Computed values

When Ag substituting for Si (AgSi) in zincblende SiGe (space group F-43m) (an ordered alloy, charge +1, spin 1, about Cs symmetry, nucleus: Ge with 3 Si at 2.37 to 2.40 Å and 1 Ag at 2.53 Å, 4.16 Å from the atom with the most spin, mean of 2 alike) is calculated with DD-PBE0 on HSE06 geometries, the atomic spin population (Voronoi partitioning) is 0.213 electrons.
When F on O's site next to Ti on Zr's site in monoclinic ZrO2 (space group P21/c) (charge 0, spin 1/2, on the O site with 3 Zr at a mean 2.09 Å, about C1 symmetry, nucleus: O with 1 Ti at 2.08 Å and 3 Zr at 2.14 to 2.24 Å, 2.08 Å from the atom with the most spin) is calculated with r2SCAN on HSE06 geometries (remark: in a test radical the isotropic part was over 25% off the all-electron value), the isotropic hyperfine parameter a for ¹⁷O is -0.27 MHz and the electron–nuclear dipolar coupling constant T for ¹⁷O (A∥ = A_iso + 2T) is -3.43 MHz.
We ran HISS on a Si dangling bond (backed by two Si and one Ge, a model of the Pb1 centre) with B in place of the Si near the interface of SiO2 on Si0.75Ge0.25(001) pseudomorphic to Si (at a depth of 1.0 Å in the Si0.75Ge0.25 from interface 1) (remark: one site in one model; shallow levels aren't counted) and found that its stable charge state for E_F from E_V to E_C in Si0.75Ge0.25 is 0.00 e.
We ran r2SCAN+rVV10//rev-vdW-DF2 on NH2 coadsorbed with EtCp on Rh(211) (EtCp preadsorbed at 1.7 nm⁻²) (surface cell area 1.78 nm²) (remark: the same calculation in rev-vdW-DF2 missed its lab check on clean surfaces; the slab's lower magnetic state isn't used) and found that its formation energy with NH3(g) and H2(g) as reference states is -0.98 eV.
We ran detailed balance with unit sticking on r2SCAN+rVV10//rev-vdW-DF2 on adsorbed cyclo-CH2CH2CH2CH2CHCH on the (100) surface of iridium (remark: the same calculation in rev-vdW-DF2 missed its lab check on binding energies) and found that its common logarithm of the desorption rate coefficient k_des in s⁻¹ at 200 °C is -5.0, its common logarithm of the desorption rate coefficient k_des in s⁻¹ at 300 °C is -1.0 and its common logarithm of the desorption rate coefficient k_des in s⁻¹ at 400 °C is 1.7.
We ran DFT-HSE06 on an N vacancy near the interface of Si3N4 on the polar faces of GaN (3.7 Å into the amorphous Si3N4 from interface 2, the N face, (000-1), of GaN against Si3N4, at a site bonded to 3 Si) (remark: one site in one model; includes a wider rearrangement of the stack; not converged with the cell's size; this method missed its lab check) and found that its (+2/+1) charge transition level above the a-Si3N4 VBM is 0.72 eV and its (+2/+1) charge transition level below the CBM of amorphous Si3N4 is 3.72 eV.
When K diffusion via vacancies in pentatitanium trisilicide (Ti5Si3) (space group P6_3/mcm) (substitutional on the Ti site, paired with a Ti vacancy, chemical potentials limited by the elemental phases or spontaneous vacancy formation, competing compounds neglected) is calculated with optB86b-vdW on r2SCAN geometries (remark: the same calculation in r2SCAN missed its lab check; diffusion in real samples may be far faster), the diffusion activation energy at the equilibrium vacancy concentration under Ti-rich conditions is 5.16 eV and the diffusion activation energy at the equilibrium vacancy concentration under Si-rich conditions is 3.92 eV.
When the reaction Si-O + NH3 → Si-NH2 + H-O of one molecule with one Si-O bond in glassy La2Si2O7 (empty site before the molecule arrives, a chosen 1.61 Å Si–O bond whose attacked Si is bonded to 4 O and whose leaving O is bonded to 1 Si and 2 La at 95° and 139° to it) is calculated with r2SCAN+rVV10 (remark: a learned potential made the glass), the partial charge of the attacked silicon from Bader analysis is 3.21 e and the Bader charge on the leaving O atom is -1.54 e.